Computed values

According to r2SCAN meta-GGA, the recoil ejection of Cl from the surface of initially bare Si(100), with buckled dimers (p(2×2)), then modified (added Cl: 1.7 per nm²) (kick along the outward normal to the Cl atom, which has 1 Cl-Si bond to the surface and is outermost, 1.18 nm² cell at 0 K) (remark: this method missed its lab check on differences between elements' cohesive energies) has a rigid dissociation energy for loss of neutral Cl (no atoms relaxed) of 4.09 eV.